Q: What does r2SCAN give for ZnNiAs (#216)?
A: The theoretical density is 7.47 g cm⁻³, the energy relative to competing phases is 2 meV per atom, the cohesive energy (E_coh) is 3.25 eV/atom and the N(E_F) is 0.45 per eV per atom.

Q: What does HSE06 give for KScC2O6 (#166)?
A: The theoretical E_g^dir is 5.11 eV.